First-principles data

hydroxylated (101) face of α-cristobalite SiO2 with 4.9 OH nm⁻² present as single silanols, band of the rock of CH3 bonded to Si (mixed with the antisymmetric Si-C stretch of CH3 bonded to Si; the 2nd highest in wavenumber of 3 such; 2 modes per cell) at the reacting site before the step O-SiMe3* + InMe3 → O-InMe2* + SiMe4 (earlier: SiMe3(NMe2) binds at O-H and loses NMe2 as HNMe2), computational cell 1.6 nm² in area by rev-vdW-DF2 (remark: not checked against measurements) => IR intensity per cell from the dynamic dipole normal to the surface 0.2 km/mol
amorphous InGaZnO4 with 6.9 OH/nm², band of the O-H stretch of hydrogen-bonded OH bonded to Ga and In (one mode per cell) at the reacting site before the step O-MoO2Cl* + H2O → O-MoO2(OH)* + HCl (earlier: MoO2Cl2 binds at O-H and loses Cl as HCl), computational cell 1.2 nm² in area by r2SCAN+rVV10 (remark: not checked against measurements; one small patch, and a learned potential made the glass) => IR intensity per cell from the dynamic dipole normal to the surface 86 km/mol
clean Si(001)-2×1, band of the symmetric Si-Cl stretch of Cl bonded to Si (mixed with the motion of the slab's own bonds; Si-Si stretch of Si bonded to three Cl and Si; the lower in wavenumber of 2 such; one mode per cell) at the reacting site after the step SiHCl3(g) → SiCl3* + H* (at the two atoms of one dimer (bare Si and bare Si)), 2.4 nm² cell by r2SCAN+rVV10 (remark: not checked against measurements; the product may have lower forms; less sure, as it couples to atoms that were held) => IR intensity per cell from the dynamic dipole normal to the surface 3.6 km/mol
Ir(111) with no preadsorbed species, band of the Ir-C stretch of CH3 bonded to Ir (one mode per cell) at the reacting site after the step SiMe3* → SiMe2* + Me* (earlier: SiMe3(NMe2) dissociates at its bond to NMe2), computational cell 1.0 nm² in area by rev-vdW-DF2 (remark: not checked against measurements; the product may have lower forms) => IR intensity per cell from the dynamic dipole normal to the surface 0.0 km/mol
Cu(111) with no preadsorbed species, band of the C-H stretch of CH bonded to two C (4 modes per cell) at the reacting site after the step aniline → NHPh* + H* (aniline dissociates at a bond to H), computational cell 0.9 nm² in area by r2SCAN+rVV10 (remark: not checked against measurements; the product may have lower forms) => IR intensity per cell from the dynamic dipole normal to the surface 1.8 km/mol
bare Ru(0001), band of the up-and-down vibration of H bonded to three Ru (one mode per cell) at the reacting site after the step aniline → NHPh* + H* (aniline dissociates at a bond to H), 1.0 nm² cell by r2SCAN+rVV10 (remark: not checked against measurements; the product may have lower forms) => IR intensity per cell from the dynamic dipole normal to the surface 0.4 km/mol
bare (0001) facet of β-phase Si3N4, band of the C-H stretch of CH3 bonded to two Si (the highest in wavenumber of 3 such; one mode per cell) at the reacting site after the step SiMe3(NMe2) → SiMe3* + NMe2*, computational cell 1.5 nm² in area by PBEsol (remark: not checked against measurements; the product may have lower forms; rough, from few k-points) => in-plane IR intensity per cell (x + y) 1.9 km/mol
hydroxylated α-Al2O3(0001) surface with 15.3 bridging OH groups per nm², band of the skeletal bend at C bonded to O and Ru (mixed with the skeletal bend at Ru bonded to six C and O; the higher in wavenumber of 2 such; one mode per cell) at the reacting site after the step Ru(chd)(CO)3 → Ru(chd)(CO)2* + CO (chd = 1,3-cyclohexadiene), computational cell 1.4 nm² in area by rev-vdW-DF2 (remark: not checked against measurements; the product may have lower forms; less sure, as it couples to atoms that were held) => IR intensity per cell from the dynamic dipole normal to the surface 0.1 km/mol